With PBEsol, we obtain for grain boundary diffusion of Al along the Σ3(111)[1-10] symmetric tilt boundary of fcc Rh (remark: the same calculation in r2SCAN missed its lab check) an E$_{seg}$ relative to the most stable bulk Rh site (negative = bound) of -0.08 eV.